4H-SiC, Ni on the Si site (Ni_Si), 4H, Si(h) site, charge state -2, 2 unpaired electrons, free-carrier scattering neglected, defect concentration 1×10²⁰ cm⁻³, directionally averaged by PBEsol (partly with r²SCAN force constants) + T-matrix and Boltzmann transport (remark: the same calculation in r2SCAN missed its lab check on dopants that give free carriers; the defect's scattering is probably a little low; leaves out scattering by the defect's spin or reorientation; from a small supercell, whose images affect the defect strongly; the force constants are rough; sensitive to a small gap between the defect's levels) → relative decrease in lattice thermal conductivity κL at 300 K 83 %, thermal resistivity increment ΔW (300 K) 11 m K/kW